Calculated properties

compound & case & method & remark & bond length averaged over the stretching bonds [Å] & Cartesian harmonic force constant k coupling the two atoms along their bond [eV/Å²] & contribution of the assigned motion to the band [%] \\
\hline
amorphous SiO2 with 4.1 OH per nm² & band of the Si-O stretch of OH bonded to Si (mixed with the motion of the slab's own bonds; 4 modes per cell) at the reacting site before the step O-H* + SiH3(NiPr2) → O-SiH3* + HNiPr2, 1.5 nm² cell & r2SCAN+rVV10 & one small patch, and a learned potential made the glass & 1.618 & 28.2 & 79 \\